Simulation summary

rock-salt MgS, Schottky vacancy pair | HSE06 (remark: not checked against measurements) | formation energy E_f with isolated, fully charged constituents: 3.83 eV
CuGaLa2Se5 in Cmc21, orthorhombic, Ga vacancy defect, at the chemical potential limit most favorable to the defect | r2SCAN+rVV10 with HSE06 band edges (remark: further charges may be stable) | formation energy in the +1 charge state with the Fermi level at the valence band maximum: 1.72 eV | formation energy in the -1 charge state with the Fermi level at the valence band maximum: 2.49 eV | formation energy in the -3 charge state with the Fermi level at the valence band maximum: 4.14 eV
MgWxMo1−xO4 (x = 0.5) in P2/c, monoclinic, randomly mixed alloy | r2SCAN | alloy formation energy relative to the end members: -0.1 meV/atom | regular solution parameter Ω: -0.002 eV per shared site | mass per unit volume: 5.79 g/cm³ | excess volume relative to Vegard's law: 0.0 %
Hf2NiRuSb2 in I-42d, tetragonal, (101) surface, HfSb termination above Ru, HfSb and Ru | r2SCAN | workfunction: 4.18 eV
Cl4Cs2Mg in Pnma, orthorhombic, (101) surface, a half-occupied layer of Cl termination above a half-occupied layer of Cl and CsMg, from the bulk band edges | r2SCAN+rVV10 | valence band maximum below the vacuum level: 7.58 eV
ordered ferroelectric HfO4Zr, B hopping between interstitial positions, q = -1 | RPA+ on HSE06's orbitals (remark: this method missed its lab check) | migration energy barrier in the [0 0 1] direction: 1.54 eV
CuFSrTe in P4/nmm, tetragonal, (101) surface, Te termination above CuF, from the bulk band edges | HSE06 | valence band maximum below the vacuum level: 4.84 eV
beta-BW in Cmcm, orthorhombic, single aluminum impurity atom | r2SCAN (remark: it replaces W) | enthalpy of solution at saturation: 0.59 eV | volume change: -1.5 Å³ per solute atom
wurtzite GaP in P63mc, hexagonal, P-on-Ga antisite defect | DD-RSH-CAM | (2+/+) defect level above the top of the valence band: 1.01 eV | (2+/+) defect level below the bottom of the conduction band: 1.28 eV | (+/0) defect level above the top of the valence band: 1.13 eV | (+/0) defect level below the bottom of the conduction band: 1.17 eV | (0/-) defect level above the top of the valence band: 1.98 eV | (0/-) defect level below the bottom of the conduction band: 0.31 eV
AgBi3O10P2 in P1, triclinic, interstitial H | DD-RSH-CAM | (+/-) defect level above the top of the valence band: 3.95 eV | (+/-) defect level below the bottom of the conduction band: 1.12 eV
C15H13F in Cc, monoclinic, C vacancy defect, 4a (0.05, 0.09, 0.11) | DD-RSH-CAM (remark: further charges may be stable) | (0/-) defect level above the top of the valence band: 5.56 eV | (0/-) defect level below the bottom of the conduction band: 0.27 eV | (-/2-) defect level above the top of the valence band: 5.59 eV | (-/2-) defect level below the bottom of the conduction band: 0.23 eV
Ba2N8Si5 in Pmn21, orthorhombic, Si vacancy defect, 2a (0, 0.6, 0.47) | HSE06 | (3-/4-) defect level above the top of the valence band: 2.73 eV | (3-/4-) defect level below the bottom of the conduction band: 1.40 eV